DFT results

| Formula | System | Method | Result |
|---|---|---|---|
| gaseous AsH(NEtMe)2 | name: bis(ethylmethylamino)arsine | ωB97X-D3(BJ) | Hirshfeld charge on the As atom 0.25 e; Hirshfeld charge on the lone H on the central As -0.03 e; Hirshfeld charge on each ethylmethylamido ligand -0.11 e |
| gaseous AsH(NEt2)2⁺ | doublet, cation of: bis(diethylamino)arsine | ωB97X-D3(BJ) | Hirshfeld charge on the As atom 0.38 e; Hirshfeld charge on the lone H on the central As 0.01 e; least positive Hirshfeld charge on one diethylamido ligand 0.12 e; most positive Hirshfeld charge on one diethylamido ligand 0.48 e; Hirshfeld spin population on the As atom 0.09; Hirshfeld spin population on the lone H on the central As 0.03 |